Computed values

crystal  symmetry  system  functional  remark  result
zinc blende indium phosphide  F-43m, No. 216  B atom occupying a P lattice site  r2SCAN+rVV10  this charge state isn't settled  nearest-neighbour distance d_NN of B (neighbour: In), charge 0 2.28 angstrom; displacement of B from the lattice site in charge state 0 0.02 angstrom
interstitial Cu in porous organosilicate glass (SiCOH) (methyl:Si ratio 2:3)  -  charge +1, mean over cells  r2SCAN meta-GGA  the glass is a bond-switching model  Bader charge on the copper (Cu) atom before migration 0.71 e; total magnetization at the starting point of the migration path 0 μ_B; Cu nearest-neighbor distance before migration 1.87 angstrom; network deformation energy of the glass in the initial configuration of the diffusion hop 0.64 eV
the reaction SiBr3I* → SiBr3* + I* on Si-terminated tetragonal WSi2(112)  -  -  harmonic transition-state theory on rev-vdW-DF2  this method missed its lab check on barriers  log10 k_b (s⁻¹ per site, unit coverages) at 300 °C -0.6; log10 of the reactive uptake coefficient per gas-surface collision at T = 300 °C 0.0
AlN(10-10), with one NH2 on each top Al and one H on each top N, after replacing 1.1 NH2 per nm² by F  -  0.93 nm² cell  rev-vdW-DF2//r2SCAN+rVV10  -  vacuum potential energy step change from the unmodified surface, relative to the deep-slab potential 0.26 eV
reaction CH2CH* → CH2* + CH* on Si-terminated PtSi(011) (axes b < a < c)  -  -  harmonic transition-state theory on rev-vdW-DF2  this method missed its lab check on barriers  log10 k_f(200 °C) in s⁻¹ -10.0; log10 k_f(300 °C) in s⁻¹ -6.2; log10 k_f(400 °C) in s⁻¹ -3.6
α-aluminum oxide  -  C atom occupying an O lattice site complexed with H in an interstitial position, charge +1, C1 symmetry, local vibrational mode: the 3rd highest of 3, a bend or wag of H across its bond to C  RPBE at r2SCAN's lattice  -  harmonic vibrational frequency 1073 cm-1
hydroxylated α-cristobalite SiO2(101) (single silanols, 4.9 OH/nm²)  -  O atom (in C6H19N3OTa; bonded to H and Ta; accepting 2 H bonds from O, donating an H bond to O) of the adsorbed product of the step O-Ta(NMe2)4* + H2O → O-Ta(NMe2)3(OH)* + HNMe2 (earlier: Ta(NMe2)5 binds at O-H and loses NMe2 as HNMe2), coverage 0.61 per nm²  r2SCAN+rVV10  the product may have lower forms  interatomic distance between bonded O and H atoms 0.97 angstrom; interatomic distance between bonded O and Ta atoms 2.09 angstrom; shortest d(H···A) of the accepted O–H···A hydrogen bonds 1.67 angstrom; hydrogen-bond distance from the donated H to the O acceptor 1.90 angstrom; vertical position with respect to the top non-H surface atom prior to adsorption 0.8 angstrom
bare copper(110)  -  aniline adsorbed, 1.08 nm² cell, gas at 10 Pa  transition-state theory on r2SCAN+rVV10  -  log10 of the equilibrium fractional coverage by the intact molecule at 250 °C, ignoring reactions 0.0
(Zn, W) co-doped rutile TiO2 with 1 Zn and 1 W on Ti sites in 8 formula units  -  lowest arrangement found, stress-free, space group Cm, the ideal rutile cell's axes a ≤ b  r2SCAN+rVV10  not checked against measurements; functionals give different space groups; undoped rutile TiO2 comes out much too soft; includes local shifts around the defects  site-averaged Ti polar displacement δ_a 0.001 angstrom; average polar displacement of Ti along b 0.001 angstrom; average polar displacement of Ti along c 0.056 angstrom
Sn-alloyed polar Pca2₁ Hf0.5Zr0.5O2 with Sn on 6.25% of cation sites  -  stress-free, one quasi-random Hf15Zr15Sn2O64 cell, uniform polarization reversal with the polar and spacer layers swapping roles  r2SCAN+rVV10  another path to the same state is lower  volume per cation at the transition state 35.65 Å³; calculated band-gap energy (at the transition state) 4.79 eV
Si + V system (two neutral atoms in free space)  -  lowest electronic state found, head-on collision, by centre-of-mass energy  scalar-relativistic CCSD(T)  not checked against measurements  r_min at 1000 eV 0.4399 angstrom; r_min at 3000 eV 0.288 angstrom
amorphous 1:1:2 indium-gallium-zinc oxide  -  Zn atom (bonded to 3 O; to 4 O without the defect; 2.91 Å from the defect) at an O vacancy holding two H (charge +2; as one H on metal and a hydroxyl; the missing O was bonded to 2 In and 2 Zn; nearest metals Zn at 1.8 Å, In at 2.1 Å, In at 2.4 Å, Zn at 3.0 Å and Ga at 3.4 Å)  r2SCAN meta-GGA  not checked against measurements; a learned potential made the glass; without the cell's charged background, about 0.2 eV higher per unit of positive charge; with the core hole its sign may differ  initial-state Zn 1s core-level binding energy shift relative to the Zn average in the defect-free film 0.21 eV; initial-state chemical shift of the Zn 1s XPS binding energy from the same atom's defect-free value 0.81 eV
wurtzite CoO(0001) with 5.7 bridging OH per nm² (a model of native cobalt oxide)  -  reaction O-H* + HfCl4 → O-HfCl3* + HCl at a full inhibitor layer of acetic acid (bound by AcOH + OH* → C2H3O2* + H2O; 5.7 per nm²), less one molecule per cell,, 1.40 nm² cell  HSE06-D3(BJ)//r2SCAN+rVV10  not checked against measurements  E(separated products) − E(separated reactants) -0.61 eV
CaPdIn4  Cmcm, No. 63  r2SCAN structure, axes a < c < b  r2SCAN + Boltzmann transport with a constant mean free path  this method missed its lab check  low-field Hall coefficient R_0 for H ∥ a at T = 295 K 2.42 ×10⁻¹⁰ m³/C; ordinary Hall coefficient R_0 at 295 K in a weak field parallel to b (negative for electron-like carriers) 0.340 ×10⁻¹⁰ m³/C; ordinary part of the weak-field Hall coefficient at 295 K for H//c (R_H < 0 if electron-like) 2.87 ×10⁻¹⁰ m³/C; direction-averaged initial slope dρ_H/dB of the ordinary Hall resistivity at 295 K (negative if electron-like) 1.88 ×10⁻¹⁰ m³/C
low-density non-crystalline InGaZnO4 (mass density 5.53 g/cm³)  -  Zn atom (bonded to 4 O; 3.46 Å from the defect) at interstitial H (charge -1; as a hydroxyl; nearest metals Zn at 2.4 Å, Zn at 2.4 Å, Ga at 2.5 Å, In at 2.9 Å and Ga at 2.9 Å)  LAK on r2SCAN geometries  such values missed their lab check; a learned potential made the glass; metals trap two of the electrons, and in HSE06 such forms are almost never as stable as charge +1; includes a lasting rearrangement of the glass  C_Q(⁶⁷Zn) 17.4 MHz
gas-phase electron-impact dissociative ionization MnBr(CO) + e⁻ → Br⁺ + Mn(CO) + 2e⁻  -  -  B2GP-PLYP-D3(BJ)//ωB97X-D3(BJ)  not checked against measurements; spin-contaminated; a ligand is only loosely held, with no true bond  thermochemical reaction threshold ΔE(0 K) 14.81 eV
gas-phase dissociative ionization e⁻ + BCl3(PMe3) → BCl3 + PMe3⁺ + 2 e⁻  -  -  PBE0-D3(BJ)//ωB97X-D3(BJ)  not checked against measurements  thermochemical reaction threshold ΔE(0 K) 8.98 eV
Si on Ti's site in amorphous Ti42Si8N50  -  mean over sites  PBEsol on r2SCAN geometries  not checked against measurements; a learned potential made the glass; sites were chosen for an easy hop of the host's atom  E_m into a neighbouring V_Ti 1.16 eV
acac adsorbed on Mo(110)  -  acac: acetylacetonate  rev-vdW-DF2  -  q_Bader(ads) -1.63 e; work function shift on adsorption at 1 adsorbate per 1.12 nm² -0.60 eV; top harmonic vibrational frequency of the adsorbed species 3052 cm-1
gas-phase reaction NbF5(SMe2) → NbF5 + Me2S  -  -  a collision-limit estimate on ωB97M-V//PBE0-D3(BJ)  not checked against measurements  log10 of the upper-bound first-order rate constant (s⁻¹) in the high-pressure limit at 200 °C 8.4; log10 of the upper-bound first-order rate constant (s⁻¹) in the high-pressure limit at 300 °C 10.0; log10 of the upper-bound first-order rate constant (s⁻¹) in the high-pressure limit at 400 °C 11.1
AlCl2(a) → AlCl(a) + Cl(a) on CoAl(110)-Al/Co  -  -  harmonic transition-state theory on RPBE//rev-vdW-DF2  -  log10 k_f(200 °C) in s⁻¹ 10.2; log10 k_f(300 °C) in s⁻¹ 10.6; log10 k_f(400 °C) in s⁻¹ 10.9; log10 k_b (s⁻¹ per site, unit coverages) at 300 °C 8.9
OH- and H-passivated Si(100)-2×1 (one of each per dimer, OH lining one side of the row and H the other)  -  Cl atom (bonded to B; one of 3 alike) of intact adsorbed BCl3, coverage 0.85 per nm²  r2SCAN ΔSCF on r2SCAN+rVV10 geometries  its lab check passed, but had no case like this; at best metastable, as a reacted form is lower  Cl 2p3/2 core-level binding energy (CLBE, from the surface's pre-adsorption vacuum level, aligned to one measured peak) 203.53 eV
gaseous LuF2⁺  -  singlet, cation of: lutetium difluoride  ωB97X-D3(BJ)  -  zero-point energy 0.093 eV
HexSH adsorbed on hydroxylated monoclinic HfO2(-111), with 2.3 terminal OH and 2.3 bridging OH per nm²  -  coverage 0.76 per nm², intact  r2SCAN+rVV10  -  E_def,surf 0.17 eV; adsorbate strain energy (distortion/interaction analysis) 0.13 eV; interaction energy of the deformed adsorbate and surface -1.73 eV; non-local dispersion part of the adsorption energy -0.63 eV
HZO  Pc, No. 7  C atom occupying an O lattice site complexed with H in an interstitial position, polar orthorhombic phase, Hf and Zr in alternate (001) planes, charge 0, spin 1/2, on the O site with 2 Hf and 1 Zr at a mean 2.11 Å, about C1 symmetry, nucleus: O with 2 Hf at 2.05 to 2.16 Å and 1 Zr at 2.15 Å, 2.83 Å from the atom with the most spin  r2SCAN on HSE06 geometries  this charge is never the stable one; in a test radical the isotropic part was over 25% off the all-electron value  isotropic hyperfine parameter a for ¹⁷O -6.43 MHz; ¹⁷O anisotropic hfi parameter (A∥ − a)/2 -3.51 MHz
L12 Mg3In  Pm-3m, No. 221  -  LAK  not checked against measurements  ρ₀λ product (constant mean free path approximation) 9.57 ×10⁻¹⁶ Ω m²
wurtzite Al0.86Sc0.14N(0001) capacitor with short-circuited Mo(111) electrodes  -  8 cation planes thick, ordered alloy with zigzag chains of the rarer cation, bcc Mo strained to fit the film, abrupt single-domain model  TASK on r2SCAN+rVV10 geometries  not checked against measurements; the electrode is strained by up to 5.8%  out-of-plane electric field E_z inside the film (negative if antiparallel to P) -1.6 MV/cm
amorphous 2:1:3 indium-gallium-zinc oxide  -  In atom (bonded to 5 O at 2.05 to 2.22 Å), defect-free, quenched sample 2  LAK on r2SCAN geometries  such values missed their lab check, which had only other elements; a learned potential made the glass  ¹¹⁵In nuclear quadrupole coupling constant (C_Q) -309 MHz
bixbyite indium(III) oxide  -  N atom occupying an O lattice site complexed with a W atom occupying an In lattice site, charge +2, on the In site with 6 O at 2.13 to 2.23 Å, atom: W with 1 N at 1.80 Å and 5 O at 1.91 to 2.30 Å, part of the defect  HSE06 ΔSCF on r2SCAN geometries  such values missed their lab check, which had only other elements  W 4f core-level binding energy shift relative to substitutional W on the In site in charge state +3 -1.35 eV
amorphous WO3 with 4.1 × 10¹⁴ OH/cm² (model of W native oxide)  -  HfCl4 adsorbed on a full inhibitor layer of (dimethylamino)trimethylsilane (bound by SiMe3(NMe2) + H* → SiC3H9* + C2H7N; 2.7 per nm²), less one molecule per cell,, 1.46 nm² cell  r2SCAN+rVV10  one patch of a glass that a learned potential made  minimum interatomic distance between Hf of the adsorbed molecule and O of the substrate surface 2.20 angstrom; precursor Hf height above the top non-hydrogen atom of the undisturbed layer -0.2 angstrom; total Bader charge of the adsorbed molecule -0.04 e
reaction WBr5* + Si* → WBr4* + SiBr* on the W(110) surface  -  -  optB88-vdW//rev-vdW-DF2  this method puts whole depositions too far uphill  ΔE_rxn (species adsorbed separately) -0.28 eV
oxygen-deficient monoclinic ZrO2 (P21/c) with La at a cation fraction of 6.25%, compensating vacancies at 1.56% of the oxygen positions and plane-by-plane dopant filling of contiguous cation planes normal to the polar cell's b axis  -  stress-free, Zr30La2O63 cell  DFT-LDA  not checked against measurements  ΔE vs. Pca2_1 -17.5 meV per formula unit